Calculated properties

HSE06 (relaxed in HSE06) run on fluorine substituting for oxygen in amorphous indium zinc oxide with In:Zn = 1:3, former O site (originally 3 × Zn at 1.93/1.96/2.19 Å, 1 × In at 2.17 Å) (remark: a learned potential made the glass; not checked against measurements; one site in one model) finished: reaction energy ΔE for V_O (charge 0) + ½F2 → filled site (charge +1) with EF at the conduction band minimum (negative if favourable) = -4.96 eV, reaction energy ΔE for V_O (charge +2) + ½F2 → filled site (charge +1) with EF at the conduction band minimum (negative if favourable) = -4.28 eV
DFT-HSE06 run on one N atom replacing one O atom in a-InGaZnO4, substitution at O sites coordinated to 2 Ga and 1 Zn, mean of 4 sites (remark: a learned potential made the glass; not checked against measurements, and a related check on crystals missed) finished: reaction energy ΔE for V_O (charge 0) + ½N2 → filled site (charge -1) with EF at the conduction band minimum (negative if favourable) = 0.34 eV, reaction energy ΔE for V_O (charge +2) + ½N2 → filled site (charge -1) with EF at the conduction band minimum (negative if favourable) = 0.54 eV
HSE06 (relaxed in HSE06) run on substitutional N at the O site in a-InGaZnO with In:Ga:Zn = 3:1:2, O site originally coordinated by Ga (1.95 Å) and three In (2.08, 2.19 and 2.27 Å) (remark: a learned potential made the glass; not checked against measurements, and a related check on crystals missed; one site in one model) finished: reaction energy ΔE for V_O (charge 0) + ½N2 → filled site (charge -1) with EF at the conduction band minimum (negative if favourable) = 0.81 eV, reaction energy ΔE for V_O (charge +2) + ½N2 → filled site (charge -1) with EF at the conduction band minimum (negative if favourable) = -0.59 eV
DFT-HSE06 run on substitutional N at the O site in a-InGaZnO with In:Ga:Zn = 3:2:1, on O site, pre-defect bond distances to Ga/Zn/In = 1.82/1.88/2.14 Å (remark: a learned potential made the glass; not checked against measurements, and a related check on crystals missed; one site in one model) finished: reaction energy ΔE for V_O (charge 0) + ½N2 → filled site (charge -1) with EF at the conduction band minimum (negative if favourable) = 0.87 eV, reaction energy ΔE for V_O (charge +2) + ½N2 → filled site (charge -1) with EF at the conduction band minimum (negative if favourable) = 0.91 eV
HISS run on substitutional N at the O site in a-InGaZnO with In:Ga:Zn = 1:2:1, on O site, pre-defect bond distances to Ga/Zn/In = 1.84/1.92/2.10 Å (remark: a learned potential made the glass; not checked against measurements, and a related check on crystals missed; one site in one model; includes a lasting rearrangement of the glass) finished: reaction energy ΔE for V_O (charge 0) + ½N2 → filled site (charge -1) with EF at the conduction band minimum (negative if favourable) = -0.77 eV, reaction energy ΔE for V_O (charge +2) + ½N2 → filled site (charge -1) with EF at the conduction band minimum (negative if favourable) = -1.31 eV
DFT-HSE06 run on F on O's site in amorphous In-Ga-Zn oxide (In:Ga:Zn = 1:4:1), mean over 4 sites with 3 Ga around the replaced O (remark: a learned potential made the glass; not checked against measurements) finished: reaction energy ΔE for V_O (charge 0) + ½F2 → filled site (charge +1) with EF at the conduction band minimum (negative if favourable) = -4.04 eV, reaction energy ΔE for V_O (charge +2) + ½F2 → filled site (charge +1) with EF at the conduction band minimum (negative if favourable) = -5.10 eV
DD-PBE0 run on F on O's site in amorphous Ga-Zn oxide (Ga:Zn = 1:5), at an O site originally bonded to Ga at 1.80 Å, Ga at 1.82 Å, Zn at 1.96 Å (remark: a learned potential made the glass; not checked against measurements; one site in one model; a lower form of another sort isn't counted) finished: reaction energy ΔE for V_O (charge 0) + ½F2 → filled site (charge +1) with EF at the conduction band minimum (negative if favourable) = -2.90 eV, reaction energy ΔE for V_O (charge +2) + ½F2 → filled site (charge +1) with EF at the conduction band minimum (negative if favourable) = -5.48 eV
HSE06 (relaxed in HSE06) run on fluorine substituting for oxygen in amorphous indium zinc oxide with In:Zn = 1:2, mean of the values at the individual sites (remark: a learned potential made the glass; not checked against measurements; the sites that gave a value needn't be typical) finished: reaction energy ΔE for V_O (charge 0) + ½F2 → filled site (charge +1) with EF at the conduction band minimum (negative if favourable) = -4.34 eV
DFT-r2SCAN run on substitutional F at the O site in a-InGaZnO with In:Ga:Zn = 1:1:4, O site with Ga–O = 1.84 Å, Zn–O = 1.99, 2.25 Å and In–O = 2.18 Å before defect formation (remark: a learned potential made the glass; not checked against measurements; one site in one model) finished: reaction energy ΔE for V_O (charge 0) + ½F2 → filled site (charge +1) with EF at the conduction band minimum (negative if favourable) = -4.74 eV, reaction energy ΔE for V_O (charge +2) + ½F2 → filled site (charge +1) with EF at the conduction band minimum (negative if favourable) = -4.74 eV
HSE06 (relaxed in HSE06) run on substitutional F at the O site in a-InGaZnO with In:Ga:Zn = 5:1:3, mean of the values at the individual sites (remark: a learned potential made the glass; not checked against measurements; the sites that gave a value needn't be typical) finished: reaction energy ΔE for V_O (charge 0) + ½F2 → filled site (charge +1) with EF at the conduction band minimum (negative if favourable) = -4.64 eV, reaction energy ΔE for V_O (charge +2) + ½F2 → filled site (charge +1) with EF at the conduction band minimum (negative if favourable) = -4.13 eV
DFT-r2SCAN run on substitutional N at the O site in a-InGaZnO with In:Ga:Zn = 4:2:3, O site, first coordination shell in the undefected structure: 3 In at 2.05, 2.10, 2.11 Å (remark: a learned potential made the glass; not checked against measurements, and a related check on crystals missed; one site in one model) finished: reaction energy ΔE for V_O (charge 0) + ½N2 → filled site (charge -1) with EF at the conduction band minimum (negative if favourable) = 1.22 eV, reaction energy ΔE for V_O (charge +2) + ½N2 → filled site (charge -1) with EF at the conduction band minimum (negative if favourable) = 1.28 eV
DFT-r2SCAN run on chlorine substituting for oxygen in amorphous indium zinc oxide with In:Zn = 2:1, 4-fold O site, pre-defect In–O distances 2.05/2.10/2.20/2.34 Å (remark: a learned potential made the glass; not checked against measurements; one site in one model; includes a lasting rearrangement of the glass) finished: reaction energy ΔE for V_O (charge 0) + ½Cl2 → filled site (charge +1) with EF at the conduction band minimum (negative if favourable) = -2.42 eV, reaction energy ΔE for V_O (charge +2) + ½Cl2 → filled site (charge +1) with EF at the conduction band minimum (negative if favourable) = -0.52 eV